crystal  system  method  result
Zn/Mo co-doped tetragonal ZrO$_{2}$ (P42/nmc) with 3.12% Zn and 3.12% Mo on the cation sites  fully relaxed, single Zr$_{30}$ZnMoO$_{64}$ SQS  r²SCAN+rVV10  average QTAIM atomic charge of Zn 1.40 e; average QTAIM atomic charge of Zr 2.70 e; average QTAIM atomic charge of Mo 2.82 e; average QTAIM atomic charge of O -1.33 e
rock salt Zn0.67Mg0.33O with Ti on 2.08% of the cation sites and compensating vacancies on 2.08% of the cation sites  stress-free, one quasi-random Zn30Mg16TiO48 cell  r²SCAN+rVV10  average QTAIM atomic charge of Zn 1.33 e; average QTAIM atomic charge of Mg 1.75 e; average QTAIM atomic charge of Ti 2.32 e; average QTAIM atomic charge of O -1.46 e
wurtzite ZnO with Al on 12.5% of the cation sites and compensating vacancies on 6.25% of the cation sites  stress-free, one quasi-random Zn39Al6O48 cell  r²SCAN+rVV10  average QTAIM atomic charge of Zn 1.29 e; average QTAIM atomic charge of Al 2.57 e; average QTAIM atomic charge of O -1.37 e
wurtzite ZnO with Na on 8.33% of the cation sites and Y on 8.33% of the cation sites  stress-free, one quasi-random Zn40Na4Y4O48 cell  r²SCAN+rVV10  average QTAIM atomic charge of Zn 1.28 e; average QTAIM atomic charge of Na 0.86 e; average QTAIM atomic charge of Y 2.15 e; average QTAIM atomic charge of O -1.32 e
Na/Sc co-doped rocksalt ZnO with 4.17% Na and 4.17% Sc on the cation sites  fully relaxed, single Zn$_{44}$Na$_{2}$Sc$_{2}$O$_{48}$ SQS  r²SCAN+rVV10  average QTAIM atomic charge of Zn 1.33 e; average QTAIM atomic charge of Sc 2.07 e; average QTAIM atomic charge of Na 0.85 e; average QTAIM atomic charge of O -1.34 e
zb-ZnO:Ca with Ca on 4.17% of cation sites  fully relaxed, single Zn$_{46}$Ca$_{2}$O$_{48}$ SQS  r²SCAN+rVV10  average QTAIM atomic charge of Zn 1.28 e; average QTAIM atomic charge of Ca 1.53 e; average QTAIM atomic charge of O -1.29 e
wurtzite ZnO containing 50 at.% magnesium relative to total cations  (0001) film, ε$_{xx}$ = ε$_{yy}$ = -1%, single SQS cell (Zn$_{24}$Mg$_{24}$O$_{48}$)  r²SCAN+rVV10  average QTAIM atomic charge of Zn 1.27 e; average QTAIM atomic charge of Mg 1.73 e; average QTAIM atomic charge of O -1.50 e
sphalerite-structure ZnO:(Li,Ga) with 8.33 at.% Li and 8.33 at.% Ga relative to all cations  fully relaxed, single Zn$_{40}$Li$_{4}$Ga$_{4}$O$_{48}$ SQS  r²SCAN+rVV10  average QTAIM atomic charge of Zn 1.28 e; average QTAIM atomic charge of Ga 1.90 e; average QTAIM atomic charge of Li 0.89 e; average QTAIM atomic charge of O -1.30 e
rs-ZnO with 66.7 cation% Mg  fully relaxed, single Mg$_{32}$Zn$_{16}$O$_{48}$ SQS  r²SCAN+rVV10  average QTAIM atomic charge of Zn 1.31 e; average QTAIM atomic charge of Mg 1.75 e; average QTAIM atomic charge of O -1.60 e
B3-type Zn$_{0.67}$Mg$_{0.33}$O:Y with cation-site occupancies of 8.33% Y and 4.17% compensating vacancies  fully relaxed, single Zn$_{26}$Mg$_{16}$Y$_{4}$O$_{48}$ SQS  r²SCAN+rVV10  average QTAIM atomic charge of Zn 1.26 e; average QTAIM atomic charge of Mg 1.73 e; average QTAIM atomic charge of Y 2.17 e; average QTAIM atomic charge of O -1.44 e
anion-substituted WZ ZnO ([Se] = 2.08% of anions)  variable-cell relaxation to zero stress, Zn$_{48}$O$_{47}$Se supercell  r²SCAN+rVV10  average QTAIM atomic charge of Zn 1.28 e; average QTAIM atomic charge of O -1.29 e; average QTAIM atomic charge of Se -0.88 e
wurtzite ZnO with Be on 33.3% of the cation sites  stress-free, one quasi-random Zn32Be16O48 cell  r²SCAN+rVV10  average QTAIM atomic charge of Zn 1.29 e; average QTAIM atomic charge of Be 1.76 e; average QTAIM atomic charge of O -1.44 e